Computed values

compound & space group & system & theory & result \\
\hline
tetragonal RhCo3Ni2Pt6 & I4/mmm & - & mBEEF & N(E) within ~0.4 eV of E_F 0.853 states/eV per atom; near-E_F spin polarization -33.34 %; max. atomic spin moment m_s 2.193 μB \\
monoclinic Sc6As4SeS & C2 & - & DFT (PBEsol) & N(E) within ~0.4 eV of E_F 0.324 states/eV per atom \\
PtNi & Pmmn & - & DFT (r2SCAN) & volume per atom 13.2 Å3/atom \\
orthorhombic Ca2Pd2Zn & Immm & sheared by +5.4% between the [010] and [100] axes & DFT (r2SCAN) & N(E) within ~0.2 eV of E_F 0.395 states/eV per atom; elastic strain energy 7.009 meV per atom; shearing stress 2.058 GPa \\
WMo2SiN2 & P4mm & - & DFT (r2SCAN) & N(E) within ~0.2 eV of E_F 0.402 states/eV per atom \\
trigonal Mg5ZnSTe5 & P3m1 & - & PET-OMat-S+D3(BJ) (machine-learned potential) & K_0 41 GPa \\
monoclinic ZrV2Te4 & Cm & - & MVS & max. atomic spin moment m_s 2.560 μB \\
Mn3Fe6Ni4Pd2 & P-1 & - & PET-OMat-S (machine-learned potential) & formation energy 0.04 eV per atom \\